First-principles data

## tetragonal SeSiTa (P4/nmm, #129)
r2SCAN meta-GGA results
heat of formation: -0.63 eV/atom

## monoclinic Cu2MnSe4Si (Pc, #7)
r²SCAN+rVV10 results
heat of formation: -0.49 eV/atom

## orthorhombic Bi2K2LiY (Ibam, #72)
r²SCAN+rVV10 results
heat of formation: -0.74 eV/atom

## tetragonal H2La2O2Pd (I4/mmm, #139)
r2SCAN meta-GGA results
heat of formation: -2.07 eV/atom